First-principles data

We ran r2SCAN ΔSCF on r2SCAN+rVV10 geometries on a Hf atom (bonded to 4 Cl, and to 2 N of the surface) of intact adsorbed HfCl4 on bare (10$\bar{1}$0) face of beta-Si$_{3}$N$_{4}$ (adsorbate coverage of 0.76 per nm²) (remark: not checked against measurements; partly dissociated, with a bond stretched by over 18%; at best metastable, as a reacted form is lower; less sure for a transition metal in a compound) and found that its Hf 4f7/2 BE shift, initial-state part (reference: Hf bonded to 4 Cl in gas-phase HfCl$_{4}$) is 1.31 eV.
We ran r2SCAN ΔSCF on r2SCAN+rVV10 geometries on a Hf atom (bonded to 4 Cl, and to C of the surface) of intact adsorbed HfCl4 on clean diamond C(100)(2×1), symmetric-dimer reconstruction (adsorbate coverage of 0.99 per nm²) (remark: not checked against measurements; a lower magnetic state wasn't used; less sure for a transition metal in a compound) and found that its Hf 4f7/2 BE shift, initial-state part (reference: Hf bonded to 4 Cl in gas-phase HfCl$_{4}$) is -0.13 eV.